RhCo2Ni [I4/mmm], (100) surface, 7.1 Å film / DFT-r2SCAN / E_vac − EF: 4.67 eV